formula; symmetry; case; functional; remark; result
orthorhombic disilicon dinitride oxide; Cmc21; migration of the fluorine interstitial, 1- charge state; HSE06; -; migration barrier (along [0 0 1]) 0.95 eV
RbZn2(HPO4)(PO4); P-1; zinc-site vanadium, 2i site at (0.31, 0.39, 0.89); HSE06; -; "transition level above valence band (+2/+1) 1.11 eV; transition level below conduction band (+2/+1) 4.85 eV; transition level above valence band (+1/0) 3.88 eV; transition level below conduction band (+1/0) 2.08 eV"
BaSi2P2; P42mc; point defect C_P, growth conditions most conducive to defect formation; r2SCAN with HSE06 band edges; -; "formation energy with Fermi level at valence band top (charge 0) 2.95 eV; formation energy with Fermi level at valence band top (charge -1) 3.17 eV"
Zn8TeSe7; F-43m; point defect F_Te; HSE06; -; "transition level above valence band (+1/-1) 1.90 eV; transition level below conduction band (+1/-1) 0.23 eV"
TlAlBr4; P2/c; (001) slab, outermost layer a half-occupied layer of Tl, subsurface Br, from the bulk band edges; r2SCAN+rVV10; -; ionization potential 6.59 eV
Rb2AgNbS4; Fddd; point defect N_S; r2SCAN+rVV10 with HSE06 band edges; further charges may be stable; "transition level above valence band (0/-1) 1.31 eV; transition level below conduction band (0/-1) 1.82 eV"
α-quartz SiO2; P3221; Al on Si's site next to Mg on Si's site; HSE06; "the host may rearrange around Al_Si–Mg_Si(+2); another spin is within 0.1 eV"; net spin moment (charge +2) 3 μB
rhombohedral LaAlO3; R-3c; vacancy of Al next to interstitial H; r2SCAN; "the host may rearrange around v_Al–H_i(+1); the host may rearrange around v_Al–H_i(0)"; transition level above valence band (+1/0) 0.14 eV
beta-LiErO2; -; neutral point defect Vac_Er, erbium chemical potential at its upper limit; r2SCAN; ends as another defect, in which one Li atom has moved into the empty site; "unrelaxed formation energy 15.69 eV; change of net moment without 4f moments 1 μB"
calcium thiocyanate; C2/c; point defect Vac_N; r2SCAN with HSE06 band edges; -; "transition level above valence band (+1/0) 2.05 eV; transition level below conduction band (+1/0) 2.54 eV; transition level above valence band (0/-2) 3.14 eV; transition level below conduction band (0/-2) 1.46 eV; transition level above valence band (-2/-3) 4.13 eV; transition level below conduction band (-2/-3) 0.47 eV"
La3ZnO; Imma; (011) slab, outermost layer a half-occupied layer of O, subsurface La; r2SCAN+rVV10; -; surface energy 1.15 J/m²
Sr3Ru2O7; I4/mmm; neutral Ru vacancy, Ru-rich; r2SCAN; -; "unrelaxed formation energy 4.46 eV; change of net moment 1.5 μB"
LaMg2; P63/mmc; (0001) slab, outermost layer La, subsurface Mg and, on the other side, outermost layer 3 Mg, subsurface La; r2SCAN; -; "mean surface energy 0.88 J/m²; mean tensile surface stress averaged over directions 0.6 N/m"
Sc3Cu4Si4; Immm; (001) slab, outermost layer Sc, subsurface 2 Cu and, on the other side, outermost layer ScSi2, subsurface Sc; r2SCAN; -; "mean surface energy 1.83 J/m²; mean tensile surface stress averaged over directions 1.6 N/m"
CeIr2Ge2; P4/nmm; (112) surface, ending in IrGe over Ce2Ir2Ge2; r2SCAN; -; work function 3.99 eV
K2NiF4-type Sr2HfO4; -; point defect Nb_Hf; HSE06; The perfect crystal gains by a distortion that a defect or a carrier set off in another calculation, so it is probably unstable at 0 K, and these numbers are for the undistorted form; "transition level above valence band (+1/0) 3.84 eV; transition level below conduction band (+1/0) 1.43 eV; transition level above valence band (0/-1) 4.62 eV; transition level below conduction band (0/-1) 0.65 eV; transition level above valence band (-1/-2) 5.11 eV; transition level below conduction band (-1/-2) 0.16 eV"